DFT results

Formula; Space group; System; Functional; Remark; Result; measured
AuCuIn4Sc6; I4/mmm; -; r2SCAN; -; "lattice parameter a 4.718 Å; cell length c 22.66 Å; density 6.515 g/cm^3; mean distance to the closest neighbouring atom 2.982 Å; shortest Sc nearest-neighbour distance 2.868 Å; longest Sc–neighbour distance in the first coordination sphere 3.336 Å"; -
C6K2N6RuZn; Fm-3m; -; HSE06; -; atomic volume 18.6 Å^3/atom; -
Al2GeO; I-42d; -; HSE06; doubtful: it includes the strain energy of another functional's geometry; enthalpy of formation -0.94 eV per atom; -
Cl6GeNa2Sn; R3; -1% [1-100] uniaxial strain; r2SCAN; -; calculated Eg^dir 4.140 eV; -
O8SiSn6; F-43m; applied [110]–[001] shear of +3.38%; AM05; -; calculated bandgap 1.65 eV; -
CsLaO2; R-3m; -; SG4; -; softest optical mode frequency at q = 0 (negative if unstable) 42.74 cm^-1; -
ordered Mg0.75Zn0.25O; Cmmm; (001)-plane biaxial strain: +1.2%; rigid-ion Morse (force field); -; "strain energy Es 2.887 meV atom⁻¹; average of the two in-plane principal stresses (tension taken as positive) 4.030 GPa"; -
Zr6Ta3Ir2Rh; Cmmm; -; HSE06; -; density of states within about 0.4 eV of the Fermi energy 0.642 states/eV per atom; -
NPtSr2Zn; P4/mmm; in the unit cell of Sr2NiZnN; PBEsol; doubtful; density of states within about 0.2 eV of the Fermi energy 0.595 states/eV per atom; -
As3GaIn3N; Amm2; -; PBEsol; without LO-TO splitting; highest phonon wavenumber at q = 0 (without LO–TO splitting) 438 cm^-1; -
Sn2O3; P21/c; -0.75% biaxial strain in the (001) plane; HSE06; -; calculated Eg^dir 2.309 eV; -
Co4Nb3Zn; R-3m; -; r2SCAN+rVV10; -; net magnetic moment μ 0.63 μ_B/atom; -
Nb2VRh; P4/mmm; -; r2SCAN; -; atomic volume 15.7 Å^3/atom; -
O2ScSn; R-3m; -; r2SCAN; -; bulk resistivity × MFP, c direction 586.1 10⁻¹⁶ Ω m²; -
In2N4ScY; P4mm; (001)-plane biaxial strain: -2%; SevenNet-l3i5+D3(BJ) (machine-learned potential); without LO-TO splitting; highest phonon wavenumber at q = 0 (without LO–TO splitting) 566 cm^-1; -
cubic strontium ferrate(IV); -; (110) in-plane biaxial strain of +3%, no out-of-plane cell relaxation; r2SCAN+rVV10; -; "density of states within about 0.2 eV of the Fermi energy 0.138 states/eV per atom; spin polarisation in the vicinity of the Fermi level 50.74 %; largest atomic spin magnetic moment 3.462 Bohr magnetons"; unstrained SrFeO3 (cubic perovskite, Pm-3m): ordered moment = 2.7 μB (for Fe, 77 K, stoichiometric, helical order)